First-principles data

At the BLYP level, a substitutional In impurity at the W site in D019 Ir$_3$W [P6$_3$/mmc, no. 194] (substituted fraction x = 1/6) (remark: doubtful: it includes the strain energy of another functional's geometry) shows a substitution energy E$_{sub}$ of 1.29 eV. At the DFT-HSE06 level, Ta substituting for V in VFe4AlSi2 [R-3m] (1 in 4) (remark: doubtful: it includes the strain energy of another functional's geometry) shows a substitution energy E$_{sub}$ of 0.61 eV. At the HSE06+D3(BJ) level, a substitutional N impurity at the S site (site 3 of 4) in trigonal S$_8$Sn$_3$Ti [P$\bar{3}$m1, no. 164] (substituted fraction x = 1/24) (remark: doubtful: it includes the strain energy of another functional's geometry) shows a substitution energy E$_{sub}$ of 3.04 eV. According to OFR2, a substitutional Pd impurity at the Cu site (next to 3 Cu and 3 Si) in trigonal Ca$_2$Cu$_4$GeSi [P$\bar{3}$m1, no. 164] (substituted fraction x = 1/16) (remark: doubtful: it includes the strain energy of another functional's geometry) has a substitution energy E$_{sub}$ of -0.84 eV. At the DFT-HSE06 level, a substitutional Ni impurity at the Ir site in rhombohedral BaGa$_4$Ir$_2$Rh [R$\bar{3}$m, no. 166] (substituted fraction x = 1/8) shows a substitution energy E$_{sub}$ of 0.54 eV. According to MACE-MPA-0 (machine-learned potential), P substituting for S (site 5 of 5) in HgZn5S5Se [P3m1] (1 in 20) has a substitution energy E$_{sub}$ of 1.57 eV. At the DFT-r2SCAN level, a substitutional S impurity at the O site (next to 1 Nb) in orthorhombic FNbO$_4$Zr [P222$_1$, no. 17] (substituted fraction x = 1/16) shows a substitution energy E$_{sub}$ of 3.51 eV. According to DFT-PBEsol, a substitutional Mg impurity at the Be site in tetragonal BeLi$_2$SiTe$_4$ [I$\bar{4}$, no. 82] (substituted fraction x = 1/4) has a substitution energy E$_{sub}$ of -0.78 eV. At the r2SCAN+SOC level, a substitutional Rb impurity at the Cs site in tetragonal CdCsLiTe$_2$ [I$\bar{4}$m2, no. 119] (substituted fraction x = 1/9) (remark: doubtful: it includes the strain energy of another functional's geometry) shows a substitution energy E$_{sub}$ of 0.20 eV. At the MACE-MPA-0+D3(BJ) (machine-learned potential) level, a substitutional Pb impurity at the Ag site in orthorhombic Ag$_2$HgS$_2$SnTe$_2$ [Fmm2, no. 42] (substituted fraction x = 1/8) shows a substitution energy E$_{sub}$ of 0.05 eV. According to DFT-r2SCAN, a substitutional Te impurity at the S site in kesterite Cu$_2$S$_4$SnZn (substituted fraction x = 1/16) has a substitution energy E$_{sub}$ of 1.04 eV. At the PET-OMat-S (machine-learned potential) level, a substitutional Cd impurity at the Mg site in hexagonal CuIn$_3$Ir$_2$Mg$_3$ [P$\bar{6}$2m, no. 189] (substituted fraction x = 1/9) shows a substitution energy E$_{sub}$ of 0.75 eV. At the DFT-r2SCAN level, Co substituting for Fe in FeAl3Si2 [I4cm] (1 in 4) (remark: doubtful) shows a substitution energy E$_{sub}$ of -0.21 eV. According to DFT (LDA), Sb substituting for Sn in Cu3Sn2Bi [P63/mmc] (1 in 12) (remark: doubtful: it includes the strain energy of another functional's geometry) has a substitution energy E$_{sub}$ of -0.01 eV. According to SevenNet-l3i5 (machine-learned potential), a substitutional Cd impurity at the Ag site in tetragonal Ag$_2$Pd$_9$Pt [P4/mmm, no. 123] (substituted fraction x = 1/4) has a substitution energy E$_{sub}$ of -1.03 eV. At the DFT-PBEsol level, Li substituting for In (site 1 of 2) in InSb-IV [Cmcm] (1 in 12) shows a substitution energy E$_{sub}$ of -0.37 eV.